With r2SCAN, we obtain for β-Ga$_2$O$_3$(001) covered by Pd$_3$Pb an interface energy of 1.80 J/m². Calculations on ZnS(001) covered by ZrIr$_3$ with r2SCAN yield an interface energy of 0.87 J/m². With r2SCAN, we obtain for Si(001) covered by Hf$_3$Si$_2$, with interfacial Zn an interface energy of 1.03 J/m². With r2SCAN, we obtain for InAs(110) covered by V an interface energy of 0.18 J/m². Calculations on AlGaN$_2$(0001) covered by ZrOs with r2SCAN yield an interface energy of 1.12 J/m². Calculations on α-Ga$_2$O$_3$(0001) covered by ScSb with r2SCAN yield an interface energy of -3.22 J/m². Calculations on Sn on ZnS(001) with r2SCAN yield an interface energy of 0.58 J/m². Calculations on TiSb2 on GaN(10-10) with r2SCAN yield an interface energy of 0.76 J/m².